Compound  Symmetry  Case  Method  Remark  Result
CH3Cl adsorption on Ni-terminated δ-Ni2Si(100), axes ordered b < a < c  -  -  detailed balance with unit sticking on optB88-vdW//rev-vdW-DF2  the same calculation in rev-vdW-DF2 missed its lab check on binding energies  log10 of the desorption rate constant in s⁻¹ (200 °C) 7.3; log10 of the desorption rate constant in s⁻¹ (300 °C) 8.6; log10 of the desorption rate constant in s⁻¹ (400 °C) 9.4
H-covered Si(001)-2×1, strained by +3.0% in its plane  -  reaction H* + H* → H2(g) (recombinative desorption; both atoms leave one Si atom) with both atoms from the first of two neighbouring top atoms that aren't dimerised (SiH-H and SiH-H), 2.51 nm² supercell  r²SCAN+rVV10  not checked against measurements; includes a rearrangement after desorption  desorption energy of the gaseous product -0.10 eV
gas-phase ligand exchange MoCp(CO)2(NO) + AlCl3 → MoCl(CO)2(NO) + AlCpCl2  -  -  transition-state theory with Eckart tunneling on ωB97M-V//ωB97X-D3(BJ)  not checked against measurements; in ωB97M-V at 300 °C it's limited by the products' separation, so only an upper bound  log10 of the reaction probability per collision (100 °C, high-pressure limit) -20.3; log10 of the reaction probability per collision (200 °C, high-pressure limit) -15.7; log10 of the reaction probability per collision (300 °C, high-pressure limit) -12.7; log10 of the reaction probability per collision (400 °C, high-pressure limit) -10.6
amorphous HfO2 with 6.7 OH per nm²  -  reaction [C6H5N]H* + Hf(NEtMe)4 → [C6H5N]Hf(NEtMe)3* + HNEtMe (Hf(NEtMe)4 = tetrakis(ethylmethylamido)hafnium) at a full inhibitor layer of aniline (bound by aniline + OH* → C6H6N* + H2O; 4.2 per nm²), less one molecule per cell,, 1.19 nm² cell  r²SCAN+rVV10  one patch of a glass that a learned potential made  reacting H-N distance at the transition state (shorter of two) 1.20 Å; reacting H-N distance at the transition state (longer of two) 1.42 Å; reacting Hf-N distance at the transition state (shorter of two) 2.19 Å; reacting Hf-N distance at the transition state (longer of two) 3.98 Å
a-InGaZnO (In:Ga:Zn = 1:1:2)  -  H atom (neighbours Zn at 1.70 Å (which has 4 O), Ga at 1.96 Å (4 O); nearest O at 2.15 and 2.32 Å) at interstitial H (charge 0; as H on metal; nearest metals Zn at 1.7 Å, Ga at 2.0 Å, Zn at 2.3 Å, Ga at 2.5 Å and Ga at 3.4 Å)  LAK on r²SCAN geometries  a learned potential made the glass; the structure isn't a minimum in HSE06; this form is never the stable one in HSE06  net s spin on the atom (in its PAW sphere) 0.195 electrons
Hf0.5Zr0.5O2:Gd,Ce (P21/c monoclinic), Gd on 6.25% and Ce on 3.12% of cation sites, compensating vacancies on 1.56% of O sites  -  stress-free, Zr15Hf14Gd2CeO63 SQS supercell, one configuration  LDA  not checked against measurements; 4f levels left out  calculated band gap (counting any defect levels) 2.01 eV
bare Cu(111) slab  -  3-hexyne adsorbed, surface cell area 0.88 nm²  transition-state theory on optB88-vdW//r²SCAN+rVV10  not checked against measurements  Arrhenius activation energy of molecular desorption (250 °C) 1.32 eV; log10 of the rate constant of molecular desorption in s⁻¹ (150 °C) 3.0; log10 of the rate constant of molecular desorption in s⁻¹ (250 °C) 6.0; log10 of the rate constant of molecular desorption in s⁻¹ (350 °C) 8.0; log10 of the rate constant of molecular desorption in s⁻¹ (450 °C) 9.4
MoCl4 adsorbed on Si-precovered Mo(110) with 10.7 Si atoms per nm²  -  supercell area of 1.12 nm²  rev-vdW-DF2  -  net Bader charge on the adsorbate -1.04 e; work function change on adsorption 0.28 eV; highest harmonic wavenumber of the adsorbate 385 cm-1
α-cristobalite SiO2(101) with 4.9 single silanols per nm²  -  reaction O-H* + SiMe3(OEt) → O-SiMe3* + EtOH (first ligand exchange), 1.63 nm² cell  r²SCAN+rVV10  not checked against measurements  adsorption energy before reaction (negative if bound) -0.87 eV; reaction energy (from the separated reactants to the separated products) -0.43 eV; reaction energy (from the separated reactants to the adsorbed products, before desorption) -1.32 eV; desorption energy of the gaseous product 0.89 eV
TiSi2 (titanium silicide)  Fddd, #70  Cl bound to the Ti vacancy, Cl with 4 Ti and 6 Si neighbors, one Si leaving its site to form the antisite Si_Ti  r2SCAN  not checked against measurements  binding energy of interstitial Cl to the vacancy (positive if they attract, without zero-point energy) 2.62 eV; binding energy of interstitial Cl to the vacancy (positive if they attract, with zero-point energy) 2.62 eV
one Cl atom replacing one O atom in amorphous In-Ga-Zn oxide (In:Ga:Zn atomic ratio 5:1:6)  -  for E_F at the conduction band minimum and ½Cl2 and ½O2 reservoirs, at the oxygen site formerly bound to indium at 2.14, 2.20 and 2.21 Å  HISS  a learned potential made the glass; not checked against measurements; one site in one model  formation energy (charge +1) 1.28 eV
exchange reaction In(CH3)3(g) + SiCl4(g) → In(CH3)2Cl(g) + SiCl3CH3(g)  -  -  ωB97M-V//ωB97X-D3(BJ)  not checked against measurements  activation enthalpy at 298 K (from separated reactants, singlet path) 92.1 kJ/mol
aqueous-phase scission of the silicon–germanium bond in Si(SiH3)2(OH)-GeH3 (a molecular model for SiGe) by the OH⁻ ion  -  3 extra explicit H2O, [etchant] = 1 M, direct route, no adduct  PBE0-D3(BJ)/SMD//B3LYP-D4  this method missed its lab check; the change with temperature is unreliable; ωB97M-V's barriers for Ge and SiGe are far above those from measured etch rates  log10 of the Eyring rate per bond in s⁻¹ (80 °C, 1 mol/L of etchant) 3.2
Nb2Cl10 sublimation  -  molecular crystal in the C2/m structure, primitive cell of 3 formula units  rev-vdW-DF2  this method missed its lab check on differences between like compounds; this functional's sublimation energies depend on the pseudopotentials  static sublimation energy (no vibrations) 123.3 kJ/mol; sublimation enthalpy at 298 K 118.2 kJ/mol; energy to separate the crystal into unrelaxed molecules 123.8 kJ/mol; energy change of a free molecule on relaxing from its shape in the crystal -0.5 kJ/mol
gas-phase reaction AlBr3(PH3) → AlBr3 + PH3  -  -  a collision-limit estimate on ωB97M-V//PBE0-D3(BJ)  not checked against measurements  log10 of an upper bound on the high-pressure rate constant in s⁻¹ (200 °C) 9.4; log10 of an upper bound on the high-pressure rate constant in s⁻¹ (300 °C) 10.8; log10 of an upper bound on the high-pressure rate constant in s⁻¹ (400 °C) 11.8
second intermediate in the aqueous cleavage of the Si-O bond of Si(OH)3-OTi(OH)3 (a cluster model of a silicate of Ti) by water (helped by H3PO4)  -  3 further explicit waters, etchant at 1 mol/L, associative path; at this point: adduct  ωB97M-V/SMD//B3LYP-D4  -  Si-O Wiberg bond order (bond to the leaving group) 0.47; intrinsic atomic orbital charge on the central Si 1.88 e; intrinsic atomic orbital charge on the leaving O -0.81 e
the reaction BH2N(C(CH3)(NCH3))(CH3)* → BHN(C(CH3)(NCH3))(CH3)* + H* on Ru(10-15)  -  -  harmonic transition-state theory on r²SCAN+rVV10//rev-vdW-DF2  the same calculation in rev-vdW-DF2 missed its lab check on barriers; a bond is so stretched that an adsorbate may be little more than its pieces  log10 of the backward rate constant in s⁻¹ (300 °C, per site at unit coverages) 7.3
ZnO (zinc oxide)  -  ruthenium incorporated on the zinc sublattice, charge +1, spin 5/2, about C3v symmetry, nucleus: O with 4 Zn at 1.95 to 1.97 Å, 4.98 Å from the atom with the most spin, mean of 9 alike  HSE06  -  principal ¹⁷O hyperfine value (smallest in size) -0.32 MHz; principal ¹⁷O hyperfine value (middle in size) -0.33 MHz; principal ¹⁷O hyperfine value (largest in size) -0.97 MHz; core-polarization part of the isotropic ¹⁷O hyperfine coupling 0.11 MHz
4H-SiC  P63mc  Ti on Si's site next to a vacancy of C, on the hexagonal site of C and the quasi-cubic site of Si, net spin 0 μB at charge +2 and 1 μB at charge +1  HISS  such values missed their lab check  vertical emission energy if radiative (electron capture at charge +2) 2.10 eV; vertical photoionization energy (electron release from charge +1) 3.01 eV; vertical emission energy if radiative (hole capture at charge +1) 0.67 eV; vertical photoionization energy (hole release from charge +2) 1.58 eV
the aqueous equilibrium [Ga(OH)2(H2O)4]⁺ ⇌ [Ga(OH)3(H2O)2] + H2O + H⁺  -  -  ωB97M-V/C-PCM//B3LYP-D4 with no outer waters and a literature proton hydration energy  the same calculation in ωB97M-V/SMD missed its lab check  pKa at 25 °C -1.2
TS1 for Si–O bond cleavage in Si(OH)2F-OSi(OH)3 (SiO2 cluster model) by aqueous HF2⁻  -  3 further explicit waters, etchant at 1 mol/L, associative path; at this point: Si-F forms and H transfer  ωB97M-V/SMD//B3LYP-D4  -  Si-O Wiberg bond order (bond to the leaving group) 0.70; intrinsic atomic orbital charge on the central Si 1.97 e; intrinsic atomic orbital charge on the leaving O -1.02 e; Si-F Wiberg bond order (forming bond) 0.20
InGaZnO4 with an amorphous structure  -  O atom (bonded to 1 In, 2 Ga and 1 Zn; 2.90 Å from the defect) at an O vacancy (charge +2; the missing O was bonded to 2 In and 1 Ga; nearest metals Ga at 2.1 Å, In at 2.5 Å, In at 2.5 Å, Ga at 2.6 Å and Ga at 3.3 Å)  HSE06 on r²SCAN geometries  such values missed their lab check; a learned potential made the glass  quadrupole coupling C_Q of ¹⁷O 2.33 MHz
gaseous MoO(NH2)2  -  name: diamidooxomolybdenum  ωB97M-V//ωB97X-D3(BJ)  -  Mo 4d share of the extra electron's orbital in the relaxed anion 63 %; Mo 5s share of the extra electron's orbital in the relaxed anion 31 %; root-mean-square radius of the extra electron's orbital in the relaxed anion 1.8 Å
cubic CaF2  -  magnesium incorporated on the calcium sublattice  DD-RSH-CAM  this charge state isn't settled  distance from the Mg atom to its nearest neighbour, F (charge -2) 2.01 Å; displacement of the Mg atom from the lattice site (charge -2) 0.61 Å
AlAs (aluminum arsenide)  -  carbon incorporated on the arsenic sublattice, charge -1, defect conc. 1E20 cm-3, w/o free-carrier scattering  r²SCAN + T-matrix and Boltzmann transport  this method missed its lab check on dopants that give free carriers  mean phonon-defect scattering rate from the mass change alone (0.5 THz) 0.011 ns⁻¹; mean phonon-defect scattering rate from the mass change alone (1 THz) 0.17 ns⁻¹; mean phonon-defect scattering rate from the mass change alone (1.5 THz) 0.89 ns⁻¹; mean phonon-defect scattering rate from the mass change alone (2 THz) 3.0 ns⁻¹; mean phonon-defect scattering rate from the mass change alone (3 THz) 20 ns⁻¹; mean phonon-defect scattering rate from the mass change alone (4 THz) 62 ns⁻¹
clean GaAs(001) with the c(4×4)β reconstruction  -  reaction H2(g) → H* + H* (dissociative adsorption) at the two atoms of one dimer (bare As and bare As), at the center dimer of a dimer block, 1.28 nm² supercell  r²SCAN+rVV10  -  zero-point correction to the activation barrier (from the adsorbed state) -0.03 eV; zero-point correction to the transition-state energy (relative to the separated reactants) 0.02 eV; zero-point correction to the adsorption energy before reaction 0.05 eV
clean silicon (001) surface with a 2×1 reconstruction  -  reaction PH3(g) → PH2* + H* (dissociative adsorption) at neighbouring atoms of two dimers in one row (bare Ge and bare Ge), 2.36 nm² supercell  HSE06-D3(BJ)//r²SCAN+rVV10  not checked against measurements; the path was followed in a higher electronic state  reaction energy (from the separated reactants to the product) -1.51 eV
gas-phase negative-ion formation process ZnBr + e⁻ → Br⁻ + Zn  -  -  B2GP-PLYP-D3(BJ)//ωB97X-D3(BJ)  not checked against measurements  thermochemical threshold energy at 0 K -1.61 eV
O_i in a-In-Zn-O (In:Zn = 1:1)  -  at a site where it rests at charge 0 as a peroxide ion, with O bonded to Zn at 1.94 Å, In at 2.22 Å, Zn at 2.38 Å, and O bonded to Zn at 1.95 Å, In at 2.28 Å, Zn at 2.47 Å  HSE06  a learned potential made the glass; not checked against measurements, and a related check on crystals missed; a single hole may be bound too weakly; one site in one model  transition level below conduction band (0/-1) 0.00 eV; transition level below conduction band (-1/-2) 1.01 eV; transition level above valence band (0/-1) 2.00 eV; transition level above valence band (-1/-2) 0.99 eV
cubic In2O3  -  gallium incorporated on the indium sublattice, charge +1, spin 1/2, on the In site with 6 O at a mean 2.18 Å, about C1 symmetry, nucleus: Ga with 6 O at 1.97 to 2.13 Å, part of the defect, 2.13 Å from the atom with the most spin  HSE06  -  quadrupole coupling eQVzz/h of ⁶⁹Ga 13.9 MHz; field-gradient asymmetry η 0.42; net spin on the atom (in its Voronoi cell) -0.007 electrons; net s spin on the atom (in its PAW sphere) -0.003 electrons; net p spin on the atom (in its PAW sphere) -0.005 electrons; net d spin on the atom (in its PAW sphere) -0.001 electrons
gas-phase reaction Al(CH3CH(CH3)O)(CH3)2 + SiH3OH → Al(OSiH3)(CH3)2 + CH3CH(CH3)OH  -  second reactant: a molecular model of a lone silanol, in its smallest model; surface modeled: silica  ωB97X-D3(BJ)  -  reaction entropy at 298 K and 1 bar 15.5 J/(mol K); zero-point contribution to the reaction enthalpy 2.5 kJ/mol
sapphire (Al2O3)  -  argon interstitial, dopant-favourable growth limit, μ_Ar − μ_Ar(elemental) = 0 eV  r²SCAN with HSE06 band edges  a lower state may be missing; not checked against measurements  formation energy with Fermi level at valence band top (charge +1) 10.22 eV; formation energy with Fermi level at valence band top (charge 0) 12.70 eV; formation energy with Fermi level at valence band top (charge -1) 20.92 eV; formation energy with Fermi level at valence band top (charge -2) 28.61 eV; formation energy with Fermi level in mid gap 12.70 eV